Crystal & Symmetry & Method & Remark & E(lowest non-FM order) − E(FM) [meV per magnetic atom] \\
\hline
Mn2TlSbTe & I4mm & DFT-r2SCAN & - & -336 \\
RbCrCl3 & P4/mbm & r²SCAN+U+rVV10 & - & 8 \\
MnSbO4 & I41md & r²SCAN+rVV10 & - & 53 \\
FeCrO3 & R3c & r²SCAN+U & - & -140 \\
CaCr2Se4 & Fd-3m & DFT-r2SCAN & - & 29 \\
Cs2MnO3 & C2/c & r²SCAN+U & - & -56 \\
Th3MnSb4N2 & P4/nmm & DFT-r2SCAN & - & -332 \\
FeZn3 & Pm-3m & DFT-r2SCAN & - & 39 \\
Mn(OH)3 & Cc & r²SCAN+rVV10 & - & 28 \\
KCuCoO3 & C2/c & DFT-r2SCAN & - & -23 \\
Ba2La2Cu4O9 & P4mm & DFT-r2SCAN & - & -77 \\
Y3Mn4ZnAl & C2/m & r²SCAN+rVV10 & - & -107 \\
Be3CrO5H & P-3m1 & r²SCAN+rVV10 & - & -148.1 \\
Mn5FeAl2 & P-4m2 & r²SCAN+rVV10 & - & -106 \\
Mn2VF6 & P4_2/mnm & DFT-r2SCAN & - & -21 \\
CuFeOF3 & P21 & r²SCAN+rVV10 & - & -83 \\
AgHF3 & Pnma & DFT-r2SCAN & - & -60 \\
MoClF2 & I4_1/amd & r²SCAN+U & - & -33 \\
Mn4Fe2BeSi2 & Amm2 & DFT-r2SCAN & - & 44 \\
KMnHO & Cc & r²SCAN+rVV10 & - & -184 \\
Li2Fe3Ni9Si4P3 & P-6 & DFT-r2SCAN & - & 15 \\
Cs2Cr7O16 & P-42m & DFT-r2SCAN & - & -28 \\
WF3 & Pm-3m & r²SCAN+U+rVV10 & - & -114 \\
NiNbN2 & C2/m & r²SCAN+rVV10 & the magnetic order is undecided & 3 \\